Ti4TaC5(001) (I4/m, No. 87), Ti4TaC5-terminated, with Ti4TaC5 beneath by r²SCAN => tensile surface stress τ averaged over in-plane directions 3.6 N/m
C9H4MnN2O4 (P21/c), (001) surface, ending in H (out of CH2) over N (out of NH), C, H (out of NH), C, N, CH (out of CH2) and C by r²SCAN+rVV10 => tensile surface stress τ averaged over in-plane directions -0.1 N/m
NH4K5Zn4Sn5S17(100) (I-4m2, No. 119), S-terminated, with 2 K, Sn and ZnS5 beneath by r²SCAN+rVV10 => tensile surface stress τ averaged over in-plane directions 0.0 N/m
Rh2Al5 (P63/mmc), (10-10) surface, ending in half a plane of Al over Al by r²SCAN => tensile surface stress τ averaged over in-plane directions 2.3 N/m
La2NiGa12(102) (P4/nbm, No. 125), Ga-terminated, with 2 Ga, Ga, 2 Ga, Ga, La2Ni and 2 Ga beneath by r²SCAN => tensile surface stress τ averaged over in-plane directions 1.4 N/m
LaMg3Rh(001) (P21/m, No. 11), Mg-terminated, with 2 Mg beneath by r²SCAN => tensile surface stress τ averaged over in-plane directions -0.4 N/m
Mn3Al9Si (P63/mmc), (10-10) surface, ending in 2 Al over 2 Al and Mn by r²SCAN => tensile surface stress τ averaged over in-plane directions 1.3 N/m
SrCa2Zn4(101) (Immm, No. 71), terminated by half a plane of Sr, with Ca beneath by r²SCAN => tensile surface stress τ averaged over in-plane directions 0.5 N/m
Ba2CrO5(20-1) (C2/m, No. 12), terminated by 2 O, with Cr beneath by r²SCAN => tensile surface stress τ averaged over in-plane directions 0.2 N/m
K2Na2IrO4(001) (P21/c, No. 14), terminated by half a plane of K, with O, Na2O, KIrO, O, O, KIrO, Na2O, O and 2 K beneath by r²SCAN => tensile surface stress τ averaged over in-plane directions -0.2 N/m
Sc2FeZnC (P4/mmm), (001) surface, ending in half a plane of FeZn over Sc2C by r²SCAN => tensile surface stress τ averaged over in-plane directions 0.3 N/m
In8IrO8(110) (Fm-3m, No. 225), terminated by 2 In, with 2 O beneath by r²SCAN => tensile surface stress τ averaged over in-plane directions 0.3 N/m
MnGaSn(001) (I4/mmm, No. 139), Sn-terminated, with Ga beneath by r²SCAN => tensile surface stress τ averaged over in-plane directions 1.2 N/m
NbAu2(10-10) (P6/mmm, No. 191), Au-terminated, with Nb beneath by r²SCAN => tensile surface stress τ averaged over in-plane directions 3.8 N/m
Y4PtS2(001) (Cmcm, No. 63), terminated by half a plane of YPt, with Y beneath by r²SCAN => tensile surface stress τ averaged over in-plane directions -0.2 N/m
manganic fluoride (MnF3) (C2/c, No. 15), (11-1) surface plane, F-terminated, with 2 F beneath by r²SCAN+U => tensile surface stress τ averaged over in-plane directions 0.1 N/m